GGA-PBEsol run on RuRh2Pt (I4/mmm) finished: formation energy = -0.01 eV per atom
DD-r²SCANH run on NbOBrI2 (C2), tin on the niobium site, 16.7% Sn doping (remark: doubtful: differences from other cells or methods may come from unequal k-meshes, smearings or other settings) finished: calculated widest gap near the Fermi level = 1.357 eV
r²SCAN run on Li2MgSnS4 (Pc) finished: volume = 22.2 Å³ per atom
SevenNet-0 (machine-learned potential) run on HfPd4In3 (I4/mmm) (remark: doubtful: it relaxed to a cell whose proportions differ from the given one's by over 8%) finished: lowest optical phonon at the zone centre (negative if imaginary) = 44.51 cm⁻¹
r²SCAN run on CoAsS (010) (Pmn21), 18.1 Å thick finished: work function = 4.65 eV
HSE run on MgCdZn4O6 (P3), neutral Cd-on-Zn antisite (site 2 of 2), 36-atom cell finished: calculated widest gap near the Fermi level = 2.503 eV, calculated gap between filled and empty levels = 2.503 eV
r²SCAN run on YbNi2B2C (I4/mmm), (100) surface, 6.9 Å film (remark: doubtful) finished: density of states within about 0.2 eV of the Fermi level = 0.789 states/eV per atom
vdW-DF2 run on CuAlF6 (11-20) (R-3), 4.8 Å thick finished: largest spin moment on one atom = 0.000 μB
optB88-vdW run on Ca3Mg2Ag (P4/mmm), neutral Ca vacancy (13-fold site), 24-atom cell, from the pure elements finished: formation energy = 1.02 eV
r²SCAN run on VTiTaO6 (P42nm), neutral oxygen self-interstitial, 36-atom supercell, referenced to the pure elements finished: formation energy = 1.36 eV
r²SCAN+SOC run on HfTa2NbN4 (11-20) (P3m1), 4.5 Å thick (remark: doubtful: it includes the strain energy of another functional's geometry) finished: surface energy = 2.59 J/m²
SOGGA run on YNi4As2 (001) (P42/mnm), 9.3 Å thick (remark: doubtful: it includes the strain energy of another functional's geometry) finished: surface energy = 1.90 J/m²